Calculated properties

chlorine-passivated Si0.5Ge0.5(100)-2×1 surface (one Cl on each dimer atom), surface Ge atom (bonded to H and 3 Si; 2.0 Å below the adsorbate-free surface's top heavy atom) beside reacted trisilylamine (split into ClH8NSi3 (with Cl from the slab, with no bond to the surface) and H (on Ge)), θ = 0.82 nm⁻² / r²SCAN+rVV10 (remark: one random arrangement of the alloy; other products may be lower) / bond length Ge-H 1.53 Å / shortest bond length Ge-Si 2.40 Å / longest bond length Ge-Si 2.45 Å